## amorphous InGaZnO4 generated with a cooling rate of 3 K/ps, In atom (with a share of the trapped electrons; neighbours O at 2.08, 2.26, 2.27 and 2.49 Å; nearest metal Ga at 2.61 Å; 1.78 Å from the defect) at an O vacancy (charge 0; the missing O was bonded to 1 In, 1 Ga and 1 Zn; nearest metals Ga at 1.5 Å, Zn at 1.8 Å, In at 1.8 Å, In at 3.4 Å and Zn at 3.4 Å)
HSE06 ΔSCF on r²SCAN geometries results
remark: not checked against measurements; a learned potential made the glass
core-level In 3d binding-energy shift (relative to its element's mean in the defect-free film): -0.19 eV

## amorphous In2O3, In atom (with a share of the trapped electrons; neighbours O at 2.08, 2.17, 2.22 and 2.25 Å; nearest metal In at 3.04 Å; 1.56 Å from the defect) at an O vacancy (charge 0; the missing O was bonded to 4 In; nearest metals In at 1.6 Å, In at 1.8 Å, In at 2.4 Å, In at 2.5 Å and In at 3.7 Å)
r²SCAN ΔSCF results
remark: not checked against measurements; a learned potential made the glass
core-level In 3d binding-energy shift (relative to its element's mean in the defect-free film): -0.41 eV

## amorphous In-Ga oxide (In:Ga = 3:1), metal with a share of the trapped electrons at an O vacancy holding one H (charge -1; with two electrons trapped on metals)
HSE06 ΔSCF on r²SCAN geometries results
remark: not checked against measurements; a learned potential made the glass; without the cell's charged background, about 0.2 eV higher per unit of positive charge; most sites may ionize in a larger cell; some sites include a lasting rearrangement of the glass; most sites are probably less stable than at charge +1
core-level In 3d binding-energy shift (relative to its element's mean in the defect-free film, mean over 11 sites where that is In): -0.51 eV
core-level In 3d binding-energy shift (relative to its element's mean in the defect-free film, lowest of 11 sites where that is In): -0.89 eV
core-level In 3d binding-energy shift (relative to its element's mean in the defect-free film, highest of 11 sites where that is In): 0.25 eV

## amorphous In-Zn mixed oxide with a molar In-to-Zn ratio of 5:1, In atom (neighbours O at 2.07, 2.12, 2.12 and 2.28 Å; H at 1.98 and 2.10 Å; nearest metal Zn at 3.14 Å; 1.98 Å from the defect) at an O vacancy holding two H (charge 0; as two H on metals; the missing O was bonded to 3 In; nearest metals In at 2.0 Å, In at 2.1 Å, In at 2.3 Å, In at 2.8 Å and In at 3.3 Å)
LAK ΔSCF on r²SCAN geometries results
remark: not checked against measurements; a learned potential made the glass
core-level In 3d binding-energy shift (relative to its element's mean in the defect-free film): 0.27 eV

## amorphous In-Zn mixed oxide with a molar In-to-Zn ratio of 1:1, In atom (with a share of the trapped electrons; neighbours O at 2.16, 2.17 and 2.25 Å; nearest metal In at 2.93 Å; 4.36 Å from the defect) at interstitial H (charge -1; as a hydroxyl; nearest metals Zn at 2.5 Å, In at 2.6 Å, In at 2.7 Å, Zn at 2.8 Å and In at 2.8 Å)
LAK ΔSCF on r²SCAN geometries results
remark: not checked against measurements; a learned potential made the glass; it may ionize in a larger cell; metals trap two of the electrons, and in HSE06 such forms are almost never as stable as charge +1; includes a lasting rearrangement of the glass; without the cell's charged background, about 0.2 eV higher per unit of positive charge
core-level In 3d binding-energy shift (relative to its element's mean in the defect-free film): -0.47 eV

## amorphous phase of In-Ga-Zn-O with 10:1:1 cation stoichiometry, In atom (with a share of the trapped electrons; neighbours O at 2.08, 2.11 and 2.17 Å; nearest metal In at 2.69 Å; 2.64 Å from the defect) at an O vacancy holding one H (charge -1; as H on metal; the missing O was bonded to 3 In; nearest metals In at 2.1 Å, In at 2.2 Å, In at 2.3 Å, In at 2.6 Å and In at 3.6 Å)
HSE06 ΔSCF on r²SCAN geometries results
remark: not checked against measurements; a learned potential made the glass; it may ionize in a larger cell; metals trap two of the electrons, and in HSE06 such forms are almost never as stable as charge +1; without the cell's charged background, about 0.2 eV higher per unit of positive charge
core-level In 3d binding-energy shift (relative to its element's mean in the defect-free film): -0.13 eV

## amorphous In-Zn mixed oxide with a molar In-to-Zn ratio of 2:1, In atom (with a share of the trapped electrons; neighbours O at 2.09, 2.11 and 2.18 Å; nearest metal In at 3.06 Å; 2.81 Å from the defect) at interstitial H (charge -1; as a hydroxyl; nearest metals Zn at 2.5 Å, Zn at 2.6 Å, In at 2.6 Å, In at 2.6 Å and In at 2.8 Å)
HSE06 ΔSCF on r²SCAN geometries results
remark: not checked against measurements; a learned potential made the glass; it may ionize in a larger cell; metals trap two of the electrons, and in HSE06 such forms are almost never as stable as charge +1; includes a lasting rearrangement of the glass; without the cell's charged background, about 0.2 eV higher per unit of positive charge
core-level In 3d binding-energy shift (relative to its element's mean in the defect-free film): -0.14 eV

## amorphous phase of In-Ga-Zn-O with 1:1:2 cation stoichiometry, In atom (with a share of the trapped electrons; neighbours O at 2.10, 2.15 and 2.23 Å; nearest metal Zn at 2.78 Å; 1.76 Å from the defect) at an O vacancy (charge 0; the missing O was bonded to 1 In and 2 Zn; nearest metals In at 1.8 Å, Zn at 1.8 Å, Zn at 2.2 Å, Zn at 2.8 Å and In at 3.4 Å)
HSE06 ΔSCF on r²SCAN geometries results
remark: not checked against measurements; a learned potential made the glass
core-level In 3d binding-energy shift (relative to its element's mean in the defect-free film): -0.48 eV

## amorphous phase of In-Ga-Zn-O with 3:1:2 cation stoichiometry, In atom (neighbours O at 2.07, 2.11, 2.11 and 2.16 Å; nearest metal Zn at 3.16 Å; 2.31 Å from the defect) at an O vacancy (charge +2; the missing O was bonded to 3 In and 1 Ga; nearest metals Ga at 2.2 Å, In at 2.3 Å, In at 2.4 Å, In at 2.5 Å and Zn at 3.2 Å)
LAK ΔSCF on r²SCAN geometries results
remark: not checked against measurements; a learned potential made the glass; without the cell's charged background, about 0.2 eV higher per unit of positive charge
core-level In 3d binding-energy shift (relative to its element's mean in the defect-free film): 0.71 eV

## amorphous phase of In-Ga-Zn-O with 1:3:2 cation stoichiometry, In atom (neighbours O at 2.07, 2.09, 2.14, 2.24 and 2.29 Å; nearest metal Zn at 3.02 Å), defect-free, quenched sample 5
HSE06 ΔSCF on r²SCAN geometries results
remark: not checked against measurements; a learned potential made the glass
core-level In 3d binding-energy shift (relative to its element's mean in the defect-free film): -0.25 eV

## amorphous phase of In-Ga-Zn-O with 5:1:6 cation stoichiometry, In atom (neighbours O at 2.09, 2.10, 2.13, 2.19 and 2.20 Å; nearest metal In at 3.00 Å), defect-free, quenched sample 1
LAK ΔSCF on r²SCAN geometries results
remark: not checked against measurements; a learned potential made the glass
core-level In 3d binding-energy shift (relative to its element's mean in the defect-free film): 0.16 eV